First-principles data

* amorphous SiO2 with 4.1 OH per nm², F atom (in a molecule with no bond to the surface; bonded to C; F-C 1.36 Å; one of 2 alike) of intact adsorbed hexafluorobutadiene, coverage 0.69 per nm²: r²SCAN on r²SCAN+rVV10 geometries (remark: one small patch, and a learned potential made the glass; the surface is metastable, as it has a lower form) ground-state Bader charge of F -0.66 e, Bader charge on F in the core-hole state, including the charge of the hole 0.06 e, change in adsorbate Bader electron population from the ground state to the core-hole state (overestimates electron transfer) 0.04, range of initial-state F 1s core-level shifts among like atoms (max − min) 0.32 eV